compound; space group; system; method; remark; result; experimental value
LaAgGa2Al; I-4m2; -; LDA (VWN); -; density of states within about 0.2 eV of the Fermi level 0.260 states/eV per atom; -
monoclinic YLa2F3Br6; C2/m; -; rev-vdW-DF2; doubtful; hole mass (harmonic mean over directions) 1.837 m_e; -
W2RuNi; Pmm2; -1% uniaxial strain along [001]; AM05; doubtful: the average over energy may be far from the value at the Fermi level itself, and can even change the other way; density of states within about 0.2 eV of the Fermi level 0.875 states/eV per atom; -
hexagonal AlInTi4; P-6m2; -; LAK; -; theoretical band gap 0.0 eV; -
rhombohedral BiNaF6; R-3; -; GLLB-SC; -; electron effective mass 1.50 electron masses; -
monoclinic Ru2Mo; C2/c; -; r²SCAN+rVV10; -; volume 14 Å³ per atom; -
hexagonal Cu3Ta4; P6/mmm; -; EAM (force field); -; bulk modulus 123 GPa; -
cubic Ni3RuSi8; Pm-3m; (001)-plane biaxial strain: +1.6%; r²SCAN; -; volume 14 Å³ per atom; -
orthorhombic In2CuIr; Pmmm; -; HSE06; doubtful: it includes the strain energy of another functional's geometry; formation energy -0.1 eV per atom; -
BeZn3Te4; I-42m; -; r²SCAN; -; formation energy -0.5 eV per atom; -
orthorhombic B4PAsSb2; Pmm2; -; PET-OMat-S (machine-learned potential); -; "lowest optical phonon at the zone centre (negative if imaginary) 109.0 cm⁻¹; mean lattice thermal conductivity at 300 K 133.6 W/(m K); mean lattice thermal conductivity at 300 K with a single isotope of each element 158.7 W/(m K)"; -
WPt3; P63/mmc; -; HSE06; -; formation energy -0.3 eV per atom; -
tetragonal KCl2; I4/mmm; lattice parameters set to RbCl2 values; r²SCAN; without LO-TO splitting; highest zone-center phonon 387 cm⁻¹; -
tetragonal ZnLa2O4; I4/mmm; -; vdW-DF2; -; hole mass (harmonic mean over directions) 0.781 m_e; -
ilmenite SnCdO3; R-3; (10-10)-plane biaxial strain: +1.2%; optB88-vdW; -; theoretical band gap 1.1 eV; unstrained SnCdO3 (ilmenite, R-3): band gap = 3.07 eV
Cd5S2Te3; Imm2; -; r²SCAN; -; "lattice constant a 4.443 Å; lattice constant b 22.35 Å; lattice constant c 6.223 Å; density 5.423 g/cm³; mean distance to the nearest neighbour 2.663 Å"; -